Formula  System  Functional  Remark  O 1s XPS peak shift toward higher binding energy from the average position inside the amorphous Al₂O₃ before the defect is introduced [eV]
a-Al₂O₃/a-SiO₂ stack  O atom (bonded to 1 Si at 1.60 Å and 1 Al at 1.76 Å with an angle of 131°; 5.1 Å from the defect's centre; 0.5 Å into the amorphous Al2O3 from the interface) at an O vacancy (charge 0; 2.6 Å into the amorphous Al2O3 from the interface) in a stack  HSE06 ΔSCF  atoms' shifts narrowly missed their lab check; one small model of the interface  -0.53